| crystal | symmetry | functional | ΔEf [eV atom⁻¹] |
|---|---|---|---|
| Mo2Cr2CN3 | P3m1 | r2SCAN | -0.37 |
| Mo3Se4Te2 | Cm | r2SCAN+rVV10 | -0.59 |